DFT results

WRu₂Ga (Fm3̄m, cubic) / revTPSS / density of states within about 0.2 eV of the Fermi level 1.268 states/eV per atom / mean Fermi velocity 2.243 10⁵ m/s
PdNiGe₂ (Pmc2₁, orthorhombic) / HSE / density of states within about 0.2 eV of the Fermi level 0.203 states/eV per atom
YAgAs (P6̄m2, hexagonal) / SCAN / density of states within about 0.2 eV of the Fermi level 0.502 states/eV per atom / mean Fermi velocity 4.839 10⁵ m/s
NbMoSeTe₃ (P3m1, trigonal), biaxially strained by -3% in the (0001) plane / HSE / density of states within about 0.2 eV of the Fermi level 0.144 states/eV per atom / spin polarisation near the Fermi level -34.65 % / largest spin moment on one atom 0.544 μB
TiIr₇ (Fm3̄m, cubic), biaxially strained by -2% in the (001) plane / OFR2 / density of states within about 0.2 eV of the Fermi level 0.597 states/eV per atom / energy relative to the unstrained cell 24.07 meV/atom / mean in-plane stress, positive in tension -13.90 GPa
PtPdSe₄ (C2/m, monoclinic), biaxially strained by +0.75% in the (100) plane / rVV10 / density of states within about 0.2 eV of the Fermi level 0.374 states/eV per atom / energy relative to the unstrained cell 1.040 meV/atom / mean in-plane stress, positive in tension 1.059 GPa
MnPd₂Ga (Fm3̄m, cubic) / HSE / density of states within about 0.2 eV of the Fermi level 0.347 states/eV per atom / spin polarisation near the Fermi level -13.41 % / largest spin moment on one atom 4.431 μB
4H-Ag, biaxially strained by +1% in the (0001) plane / optB88-vdW / density of states within about 0.2 eV of the Fermi level 0.275 states/eV per atom / mean Fermi velocity 13.87 10⁵ m/s / mean in-plane stress, positive in tension 1.996 GPa
TaPSe (Immm, orthorhombic) / GGA-PBEsol / density of states within about 0.2 eV of the Fermi level 0.404 states/eV per atom / shear modulus (Hill average) 81.85 GPa / Young's modulus (Hill average) 206.7 GPa / Poisson's ratio (Hill average) 0.262 / longitudinal speed of sound in a polycrystal 5.175 km/s / transverse speed of sound in a polycrystal 2.938 km/s
Sc₂Zr₂Au (I4/mmm, tetragonal) / r²SCAN / density of states within about 0.2 eV of the Fermi level 1.190 states/eV per atom / Drude plasma energy (mean over directions) 3.763 eV / Drude plasma energy (in the basal plane) 3.941 eV / Drude plasma energy (along c) 3.380 eV / resistivity times mean free path, ρλ (mean over directions) 11.22 10⁻¹⁶ Ω m² / resistivity times mean free path, ρλ (in the basal plane) 10.89 10⁻¹⁶ Ω m²
PdIn (P6₃/mmc, hexagonal) / rSCAN / density of states within about 0.2 eV of the Fermi level 0.355 states/eV per atom / mean Fermi velocity 8.941 10⁵ m/s
ordered Hf₀.₅Zr₀.₅Rh₃ (P4/mmm, tetragonal) / BEEF-vdW / density of states within about 0.2 eV of the Fermi level 0.902 states/eV per atom
Au₄AgSn₃ (Pmm2, orthorhombic), -1% axial strain in the [001] direction / PBEsol+D3(BJ) / density of states within about 0.2 eV of the Fermi level 0.385 states/eV per atom
V₆PtGa (Pm3̄, cubic) / r2SCAN+SOC (remark: doubtful) / density of states within about 0.2 eV of the Fermi level 1.135 states/eV per atom
Nb7Au (P4/mmm) / r²SCAN / density of states within about 0.2 eV of the Fermi level 0.818 states/eV per atom
TiZrGe (P4/nmm, tetragonal) / r²SCAN (remark: doubtful: the average over energy may be far from the value at the Fermi level itself, and can even change the other way) / density of states within about 0.2 eV of the Fermi level 0.793 states/eV per atom
Fe2AlSi2 (P-3m1) / HSE / density of states within about 0.2 eV of the Fermi level 0.644 states/eV per atom
VPd₂Zn (P4/mmm, tetragonal), lattice fixed to that of VPd₂Au / vdW-DF-C09 / density of states within about 0.2 eV of the Fermi level 0.638 states/eV per atom / mean Fermi velocity 4.110 10⁵ m/s
Hf₂SbS (R3m, rhombohedral) / HSE12s+SOC / density of states within about 0.2 eV of the Fermi level 0.526 states/eV per atom / mean Fermi velocity 5.304 10⁵ m/s
BaAu₂BAs (I4mm, tetragonal) / GGA-PBEsol / density of states within about 0.2 eV of the Fermi level 0.292 states/eV per atom / elastic constant C11 129.2 GPa / elastic constant C12 39.99 GPa / elastic constant C13 42.98 GPa / elastic constant C33 54.88 GPa / elastic constant C44 6.15 GPa
ordered Sn₀.₁₂₅Si₀.₃₇₅Ge₀.₅ (P3m1, trigonal), external pressure of 1.5 GPa / MS-PBEl / density of states within about 0.2 eV of the Fermi level 0.080 states/eV per atom
Ti4WZn3 (P4/mmm) / GGA-PBEsol / density of states within about 0.2 eV of the Fermi level 0.708 states/eV per atom / shear modulus (Hill average) 61.11 GPa / Young's modulus (Hill average) 159.8 GPa / elastic constant C11 192.8 GPa / elastic constant C12 127.3 GPa / elastic constant C13 110.3 GPa
ZrCuGa5 (P4/mmm) / HSE / density of states within about 0.2 eV of the Fermi level 0.316 states/eV per atom
zinc blende Sn₀.₅Ge₀.₅, external pressure of 1.5 GPa / WC / density of states within about 0.2 eV of the Fermi level 0.037 states/eV per atom